Computed values

When the (101) face of Zr2Ge (#140) (t_film = 6.2 Å) is calculated with r2SCAN meta-GGA, the density of states within about 0.2 eV of the Fermi energy is 0.919 states/eV per atom. We ran vdW-DF3-opt2 on the (001) surface of BaRh4Sn6 (I-42m) (9.6 Å film) and found that its density of states within about 0.2 eV of the Fermi energy is 0.580 states/eV per atom. We ran DFT-LDA on the (001) face of CrNi2 (#139) (t_film = 10.7 Å) and found that its density of states within about 0.2 eV of the Fermi energy is 1.166 states/eV per atom. We ran DFT (PBEsol) on the (001) face of VCoSi (#62) (t_film = 6.8 Å) and found that its density of states within about 0.2 eV of the Fermi energy is 1.268 states/eV per atom. When the (101) surface of Fe5CoNi4 (P4/m) (8.9 Å film) is calculated with DFT (PBEsol), the density of states within about 0.2 eV of the Fermi energy is 0.947 states/eV per atom, the spin polarisation of the electronic states near the Fermi level is -57.14 % and the maximum site-projected spin moment is 2.968 Bohr magnetons. We ran PBEsol+SOC on BaCo2Ge2 (I4/mmm) and found that its density of states within about 0.2 eV of the Fermi energy is 0.398 states/eV per atom. We ran DFT-LDA on the (10-10) face of Ti2Al (#194) (t_film = 15.6 Å) and found that its density of states within about 0.2 eV of the Fermi energy is 1.468 states/eV per atom. We ran HSE03 on a nanosheet of ZrCl (#164) (1-layer-thick film) and found that its density of states within about 0.2 eV of the Fermi energy is 0.510 states/eV per atom. We ran r2SCAN meta-GGA on the (100) face of YPtAu2 (#139) (t_film = 6.1 Å) and found that its density of states within about 0.2 eV of the Fermi energy is 0.553 states/eV per atom. We ran DFT (PBEsol) on the (10-10) face of TaMo7 (#166) (t_film = 6.4 Å) and found that its density of states within about 0.2 eV of the Fermi energy is 1.002 states/eV per atom. When the (311) face of α-Cr (t_film = 5.5 Å) is calculated with HSE12s, the density of states within about 0.2 eV of the Fermi energy is 0.630 states/eV per atom. When the (0001) face of C40 TaGe2 (t_film = 4.5 Å) is calculated with r2SCAN meta-GGA, the density of states within about 0.2 eV of the Fermi energy is 0.582 states/eV per atom.